Calculated properties

According to vdW-DF-cx, the (001) orthorhombic Rb1 Sb1 surface (space group P212121) (12.7 Å film) (remark: doubtful: it includes the strain energy of another functional's geometry) has a surface energy of 0.3 J/m2. According to DFT-PBEsol, substitutional Zn on the Ga site in hexagonal PuGa3 (1 in 18) (remark: not the ground state) has a lattice constant a of 6.130 Å, a lattice constant c of 4.551 Å, a mean distance from the doped site to its 12 nearest neighbours of 2.952 Å and a change in volume per atom of -0.107 %. At the r2SCAN+SOC level, a neutral vacancy on the W sublattice in tetragonal Mo4 V3 W1 (space group P4/mmm) (32-atom cell) shows a density of states within about 0.4 eV of the Fermi level of 0.745 states/eV per atom. At the DFT-PBEsol level, Ga substituting for Sn in AuIn3SnSb (space group Pmm2) (1 in 4) shows a substitution energy of -0.1 eV. At the DFT (r2SCAN) level, a neutral Hg vacancy (site 1 of 3) in CdHg3Zn2S6 (space group Cm) (36-atom cell, from the pure elements) (remark: doubtful: it includes the strain energy of another functional's geometry) shows a formation energy of 2.4 eV. According to TASK, the (100) tetragonal Cs1 Na1 Po1 surface (space group P4/nmm) (8.0 Å film) has an ionization energy of 3.7 eV. At the DFT-PBEsol level, the (001) monoclinic Bi1 Ca2 F1 surface (space group P21/c) (13.8 Å film) shows an ionization energy of 3.4 eV. At the hybrid DFT (HSE06) level, neutral In on the Ge site (site 3 of 3) in tetragonal Ba2 Ga3 Ge4 In1 (space group P-4m2) (30-atom cell, from the pure elements) (remark: doubtful: it includes the strain energy of another functional's geometry) shows a formation energy of -0.2 eV. According to HISS, GaGeSe (space group R-3m) has a calculated band gap of 1.4 eV. At the PBEsol+DMFT level, Zn substituting for Ni in Ba6NiCu (space group P-31c) (1 in 4) shows a largest lasting moment of a d shell in the paramagnet of 0.010 μB and a largest instantaneous moment of a d shell of 0.798 μB. According to rVV10, a neutral vacancy on the I sublattice in rhombohedral F2 I1 La1 (space group R-3m) (32-atom cell, from the pure elements) has a formation energy of 3.8 eV. At the hybrid DFT (HSE06) level, the (101) tetragonal Al1 Y8 surface (space group I4/mmm) (8.7 Å film) shows a calculated band gap of 0.0 eV. According to hybrid DFT (HSE06), the (11-20) rhombohedral C1 Ga1 Ti2 surface (space group R3m) (9.1 Å film) has a density of states within about 0.2 eV of the Fermi level of 0.473 states/eV per atom. According to DFT (r2SCAN), a neutral Mn vacancy in YMn2B2 (space group I4/mmm) (25-atom cell, from the pure elements) has a formation energy of 2.8 eV. At the hybrid DFT (HSE06) level, substitutional Mn on the Mo site (site 2 of 2) in hexagonal Co3 Mo2 Ru3 (space group P-6m2) (1 in 6) shows a density of states within about 0.4 eV of the Fermi level of 0.438 states/eV per atom. According to hybrid DFT (HSE06), the (100) facet of tetragonal LaVO4 (lanthanum orthovanadate) (space group P4/nbm) (8.6 Å film) has an ionization energy of 8.0 eV.